Computed values

| crystal | space group | theory | density [g/cm³] | energy above competing phases [meV/atom] | cohesive energy [eV/atom] | states at Fermi level [per eV per atom] |
|---|---|---|---|---|---|---|
| hexagonal V₃MoP₄ | P6₃/mmc | DFT-r2SCAN | 5.48 | -1 | 5.02 | 0.36 |
| tetragonal PdAu | I4₁/amd | DFT-r2SCAN | 15.57 | -14 | 3.87 | 0.34 |